SiO$_{2}$ (amorphous, dried, strained and exposed Si sites, 1.4 free OH/nm²), those unreacted O-H bonds that were held in place (1 per cell) around the step O-H* + HfCl4 → O-HfCl3* + HCl, cell area 1.5 nm² | finite-field PBEsol (remark: not checked against measurements; one small patch, and a learned potential made the glass; the product may have lower forms; each bond is taken as a local mode) | ΣI_IR of their stretches (after the step, E ∥ surface normal): 0.0 km/mol
otherwise H-covered Si(111), those unreacted Si-H bonds that were held in place (5 per cell) around the step SiH2Cl2(g) → SiHCl2* + H* (at two neighbouring top atoms (bare Si and bare Si)), 1.2 nm² cell | finite-field PBEsol (remark: not checked against measurements; each bond is taken as a local mode) | total integrated IR intensity of their stretching bands before the step (out-of-plane polarization): 53 km/mol
otherwise hydrogen-covered germanium (110) face, those unreacted Ge-H bonds that were held in place (9 per cell) around the step GeH4(g) → GeH3* + H* (at two bonded surface atoms (bare Ge and bare Ge)), cell area 1.4 nm² | finite-field PBEsol (remark: not checked against measurements; the product may have lower forms; each bond is taken as a local mode) | ΣI_IR of their stretches (after the step, E ∥ surface normal): 113 km/mol